Simulation summary

According to r2SCAN ΔSCF on r2SCAN+rVV10 geometries, a surface Ru atom (bonded to 9 Ru, and to O of the adsorbate; level with the adsorbate-free surface's top heavy atom; one of 3 alike) beside intact adsorbed Ru(acac)3 on bare (0001)-oriented ruthenium surface (coverage 0.63 per nm²) (remark: its lab check passed, but had no case like this; partly dissociated, with a bond stretched by over 18%) has a core-level Ru 3d5/2 binding energy (from the Fermi level, calibrated to one measured line) of 279.88 eV, a core-level Ru 3d5/2 binding-energy shift (relative to the substrate's own line) of -0.11 eV, an initial-state part of the Ru 3d5/2 shift (relative to the substrate's own line) of -0.04 eV and a final-state (screening) part of the Ru 3d5/2 shift (relative to the substrate's own line) of -0.07 eV.